At the the Bethe-Salpeter equation (on r2SCAN's bands, from G0W0's gap) level, Al4Y2Sr6O15 (P2/c) (gap: G0W0) shows a theoretical first bright exciton energy (based on the G0W0 gap) of 6.18 eV.